Simulation summary

Compound & System & Method & Remark & Result \\
\hline
amorphous indium gallium oxide with an atomic In:Ga ratio of 1:1 & Ga atom (bonded to 5 O; 2.33 Å from the defect) at interstitial H (charge -1; as a hydroxyl; nearest metals Ga at 2.3 Å, In at 2.5 Å, In at 2.7 Å, In at 2.7 Å and In at 2.9 Å) & LAK on r²SCAN geometries & such values missed their lab check; a learned potential made the glass; metals trap two of the electrons, and in HSE06 such forms are almost never as stable as charge +1 & ⁷¹Ga NMR quadrupolar coupling parameter C_Q -17.0 MHz \\
CsCl-type RuAl(110) / L12 Al3Sc(111) junction & written bottom/top, 12:5 surface unit cells matched, mismatch strain up to 1.6%, each crystal twisted by 19° from the previous one (close-packed rows) & GGA-PBEsol & the same calculation in r2SCAN missed its lab check; an idealized interface & adhesion work W$_{a}$ of Al$_{3}$Sc on underlying RuAl 3.47 J/m^2 \\